DFT results

Q: What does r2SCAN + harmonic transition-state theory give for interstitial fluorine diffusion in TiSi$_{2}$ (No. 70) (slowest diffusion axis, ∥ [010], shortest cell edge a, longest c) (remark: not checked against measurements; most of the impurity would be trapped at vacancies, so a measured diffusivity would be lower)?
A: The common logarithm of the diffusion constant in m² s⁻¹ at 100 °C is -14.5, the common logarithm of the diffusion constant in m² s⁻¹ at 400 °C is -11.1, the common logarithm of the diffusion constant in m² s⁻¹ at 800 °C is -9.5, the effective activation energy of diffusivity, −k$_{B}$ d(ln D)/d(1/T), at 400 °C is 0.56 eV and the log10 D$_{0}$ (D$_{0}$ in m²/s, T = 400 °C) is -6.9.

Q: What does r2SCAN+rVV10 + harmonic transition-state theory on rescaled r2SCAN geometries and vibrations give for B migration by the interstitial mechanism in RuSi (Pm-3m) (remark: not checked against measurements; most of the impurity would be trapped at vacancies, so a measured diffusivity would be lower)?
A: The common logarithm of the diffusion constant in m² s⁻¹ at 100 °C is -28.1, the common logarithm of the diffusion constant in m² s⁻¹ at 400 °C is -18.3, the common logarithm of the diffusion constant in m² s⁻¹ at 800 °C is -13.7, the effective activation energy of diffusivity, −k$_{B}$ d(ln D)/d(1/T), at 400 °C is 1.64 eV and the log10 D$_{0}$ (D$_{0}$ in m²/s, T = 400 °C) is -6.0.

Q: What does r2SCAN+rVV10 + harmonic transition-state theory on rescaled r2SCAN geometries and vibrations give for interstitial carbon diffusion in PtAl$_{2}$ (No. 225) (remark: not checked against measurements; a lower, broken-up form of the interstitial isn't counted)?
A: The common logarithm of the diffusion constant in m² s⁻¹ at 100 °C is -20.1, the common logarithm of the diffusion constant in m² s⁻¹ at 400 °C is -13.9, the common logarithm of the diffusion constant in m² s⁻¹ at 800 °C is -11.1, the effective activation energy of diffusivity, −k$_{B}$ d(ln D)/d(1/T), at 400 °C is 1.02 eV and the log10 D$_{0}$ (D$_{0}$ in m²/s, T = 400 °C) is -6.3.

Q: What does PBEsol + harmonic transition-state theory on rescaled r2SCAN geometries and vibrations give for interstitial hydrogen diffusion in Al (No. 225) (ignoring quantum-mechanical tunneling) (remark: the same calculation in r2SCAN missed its lab check on activation energies)?
A: The common logarithm of the diffusion constant in m² s⁻¹ at 100 °C is -8.7, the common logarithm of the diffusion constant in m² s⁻¹ at 400 °C is -7.7, the common logarithm of the diffusion constant in m² s⁻¹ at 800 °C is -7.3, the effective activation energy of diffusivity, −k$_{B}$ d(ln D)/d(1/T), at 400 °C is 0.16 eV and the log10 D$_{0}$ (D$_{0}$ in m²/s, T = 400 °C) is -6.5.

Q: What does PBEsol + harmonic transition-state theory on rescaled r2SCAN geometries and vibrations give for interstitial phosphorus diffusion in Ru (No. 194) (fastest direction: [001]) (remark: not checked against measurements; the small cell strains the interstitial, raising its energy; the small cell strains the saddle, raising its energy; most of the impurity would be trapped at vacancies, so a measured diffusivity would be lower)?
A: The common logarithm of the diffusion constant in m² s⁻¹ at 100 °C is -19.2, the common logarithm of the diffusion constant in m² s⁻¹ at 400 °C is -13.5, the common logarithm of the diffusion constant in m² s⁻¹ at 800 °C is -10.8, the effective activation energy of diffusivity, −k$_{B}$ d(ln D)/d(1/T), at 400 °C is 0.95 eV and the log10 D$_{0}$ (D$_{0}$ in m²/s, T = 400 °C) is -6.4.

Q: What does RPBE + harmonic transition-state theory on rescaled r2SCAN geometries and vibrations give for interstitial oxygen diffusion in W (No. 229) (remark: the same calculation in r2SCAN missed its lab check on diffusivities)?
A: The common logarithm of the diffusion constant in m² s⁻¹ at 100 °C is -9.1, the common logarithm of the diffusion constant in m² s⁻¹ at 400 °C is -8.1, the common logarithm of the diffusion constant in m² s⁻¹ at 800 °C is -7.6, the effective activation energy of diffusivity, −k$_{B}$ d(ln D)/d(1/T), at 400 °C is 0.17 eV and the log10 D$_{0}$ (D$_{0}$ in m²/s, T = 400 °C) is -6.9.